Simulation summary

When SbIn<sub>3</sub>S<sub>4</sub>Te<sub>2</sub> (space group Cm, monoclinic) is calculated with PET-MAD-S 1.6 (machine-learned potential) (remark: without LO-TO splitting), the highest-frequency Γ mode without LO–TO splitting is 347 cm⁻¹. We ran TM on RbIF (space group I4/mmm, tetragonal) and found that its calculated band gap E<sub>g</sub> is 1.6 eV. When CuCoSnSe<sub>4</sub> (space group Imma, orthorhombic) (with the lattice vectors of CuCoSnS<sub>4</sub>) is calculated with DFT-r2SCAN, the calculated min. direct gap is 0.349 eV. When rock-salt VN (space group Fm-3m) (at 12 GPa) is calculated with r²SCAN-L, the mean density of states in a window of roughly ±0.2 eV centred on E<sub>F</sub> is 0.818 states/eV per atom and the ⟨v<sub>F</sub>⟩ is 4.349 10⁵ m/s. We ran optPBE-vdW on WIn<sub>2</sub>OF<sub>5</sub> (space group I4mm, tetragonal) (at 6 GPa) and found that its mean density of states in a window of roughly ±0.2 eV centred on E<sub>F</sub> is 0.606 states/eV per atom. When Nb<sub>3</sub>GeO<sub>6</sub> (space group P6<sub>3</sub>22, hexagonal) (ε<sub>biax</sub> = +0.8% in the (0001) plane) is calculated with optPBE-vdW, the mean density of states in a window of roughly ±0.4 eV centred on E<sub>F</sub> is 0.460 states/eV per atom, the strain energy is 2.009 meV atom⁻¹ and the half-trace of the in-plane stress tensor (compression negative) is 3.239 GPa. When AlAgF6 (space group R-3) is calculated with r²SCAN+D3(BJ) (remark: doubtful: the average over energy may be far from the value at the Fermi level itself, and can even change the other way), the mean density of states in a window of roughly ±0.2 eV centred on E<sub>F</sub> is 1.315 states/eV per atom. When FeRu<sub>3</sub>Al<sub>12</sub> (space group Amm2, orthorhombic) is calculated with DFT-PBEsol, the volume is 17 Å³ per atom. We ran DFT-HSE06 on LuIrAl (space group P-62m) (-3.6% biaxial strain in the (0001) plane) and found that its lowest ω<sub>opt</sub>(Γ) (< 0 if imaginary) is 54.70 cm⁻¹. We ran DFT-r2SCAN on LaRhZn (space group P-62m, hexagonal) and found that its crystallographic density D<sub>x</sub> is 8.223 g/cc, its mean nearest-neighbour (NN) spacing is 2.804 Å, its lattice constant a is 7.270 Å, its cell parameter along the c axis is 4.066 Å and its average first-shell bond length around the Rh site is 2.869 Å. We ran DFT (LDA) on Pt<sub>2</sub>Mg<sub>3</sub> (space group P-3m1, trigonal) and found that its mean density of states in a window of roughly ±0.2 eV centred on E<sub>F</sub> is 0.381 states/eV per atom. We ran DFT-r2SCAN on La<sub>3</sub>Au<sub>2</sub>Pb<sub>4</sub> (space group C2/m, monoclinic) and found that its formation energy is -0.7 eV/atom. We ran DFT-PBEsol on Ba<sub>2</sub>CrNbO<sub>6</sub> (space group Fm-3m, cubic) (uniaxial [111] strain of -0.8%) (remark: not the ground state) and found that its magnetization M is 0.3 μB/atom. We ran MACE-MPA-0 (machine-learned potential) on LiIr<sub>2</sub>CuO<sub>6</sub> (space group R3, rhombohedral) and found that its formation energy is -1.0 eV/atom. When Y<sub>2</sub>Pt<sub>6</sub>Al (space group C2/m, monoclinic) (ε<sub>biax</sub> = -1.5% in the (001) plane) is calculated with DFT-PBEsol, the calculated band gap E<sub>g</sub> is 0.0 eV. We ran DFT-PBEsol on ZnTe (zinc telluride) (space group P6<sub>4</sub>22, hexagonal) (at 6 GPa) and found that its calculated band gap E<sub>g</sub> is 0.7 eV. Measurements on ZnTe (F-43m) at ambient pressure find a band gap of 2.26 eV (bulk). We ran HSE12s+SOC on In<sub>7</sub>Te (space group Fm-3m, cubic) (uniaxial [111] strain of -1.6%) (remark: doubtful) and found that its mean density of states in a window of roughly ±0.2 eV centred on E<sub>F</sub> is 0.406 states/eV per atom. When ScPd<sub>2</sub>Al<sub>3</sub> (space group P6/mmm, hexagonal) is calculated with DFT-r2SCAN, the mean density of states in a window of roughly ±0.2 eV centred on E<sub>F</sub> is 0.404 states/eV per atom, the G<sub>H</sub> is 73.02 GPa, the Young's modulus (Voigt–Reuss–Hill average) is 184.2 GPa, the second-order elastic constant C<sub>11</sub> is 207.6 GPa, the second-order elastic constant C<sub>12</sub> is 75.09 GPa and the second-order elastic constant C<sub>13</sub> is 79.45 GPa. We ran DFT-r2SCAN on Sc<sub>2</sub>AuSi<sub>3</sub> (space group P-6m2, hexagonal) (remark: doubtful: it relaxed to a cell whose proportions differ from the given one's by over 8%) and found that its formation energy is -0.6 eV/atom. When BaRu<sub>2</sub>SiP (space group I4mm, tetragonal) is calculated with DFT-r2SCAN, the second-order elastic constant C<sub>33</sub> is 77.93 GPa, the second-order elastic constant C<sub>44</sub> is 47.79 GPa, the Voigt-Reuss-Hill Poisson ratio ν<sub>VRH</sub> is 0.229, the longitudinal sound speed in the polycrystalline material is 4.837 km/s, the shear sound speed (polycrystalline) is 2.869 km/s and the Debye characteristic temperature from elastic data is 347.5 K. We ran DFT-r2SCAN on ordered Mg<sub>0.2</sub>Hg<sub>0.8</sub>S (space group P3m1, trigonal) (uniaxial [1-100] strain of -2%) and found that its mean transverse normal strain is 0.736 %. When HgInAsSe (space group R3m, rhombohedral) (+1.12% [1-100]/[11-20] shear strain) is calculated with DFT-PBEsol, the reflectance R at λ = 589 nm is 39.32 %, the refractive index at 589 nm is 3.396, the k (589 nm) is 1.749, the refractive index at 193 nm is 1.488 and the k (193 nm) is 2.079. We ran DFT-PBEsol on Pd<sub>5</sub>Ni<sub>4</sub> (space group Immm, orthorhombic) (in the ferromagnetic phase) and found that its formation energy is 0.0 eV/atom. We ran PET-OMat-S (machine-learned potential) on Mo2IrPt5 (space group Amm2) (-1% biaxial strain in the (001) plane) and found that its volume is 15 Å³ per atom. When Mn<sub>2</sub>Fe<sub>3</sub>Ni<sub>2</sub> (space group I4mm, tetragonal) (-3% biaxial (110) strain at constant perpendicular cell length) is calculated with DFT-HSE06 (remark: doubtful: the average over energy may be far from the value at the Fermi level itself, and can even change the other way), the mean density of states in a window of roughly ±0.2 eV centred on E<sub>F</sub> is 0.403 states/eV per atom. We ran DFT-HSE06 on NaLuRhSb (space group F-43m, cubic) and found that its calculated band gap E<sub>g</sub> is 0.3 eV. We ran rVV10 on C<sub>15</sub>H<sub>15</sub>N<sub>3</sub>O<sub>2</sub> (space group P-1, triclinic) (at 2 GPa) and found that its calculated band gap E<sub>g</sub> is 1.2 eV. We ran PBEsol0 on Mg<sub>2</sub>MnIBr<sub>5</sub> (space group Cm, monoclinic) (magnetic moments reversed on every other (010) plane) and found that its calculated band gap E<sub>g</sub> is 5.2 eV. We ran SevenNet-l3i5 (machine-learned potential) on MgRu<sub>2</sub>CoC (space group P4/mmm, tetragonal) (remark: without LO-TO splitting) and found that its highest-frequency Γ mode without LO–TO splitting is 480 cm⁻¹. We ran PET-MAD-S 1.6 (machine-learned potential) on Ba<sub>2</sub>GaVO<sub>6</sub> (space group Fm-3m, cubic) and found that its longitudinal sound speed in the polycrystalline material is 6.817 km/s, its shear sound speed (polycrystalline) is 3.961 km/s and its Debye characteristic temperature from elastic data is 566.9 K. We ran DFT-r2SCAN on Cr<sub>2</sub>Pd<sub>3</sub>Pt<sub>3</sub> (space group Fmmm, orthorhombic) (in the ferromagnetic phase) (remark: doubtful: it includes the strain energy of another functional's geometry) and found that its formation energy is -0.2 eV/atom. When CsNa<sub>2</sub>Sb (space group R3m, rhombohedral) is calculated with HSE12s, the calculated min. direct gap is 0.695 eV.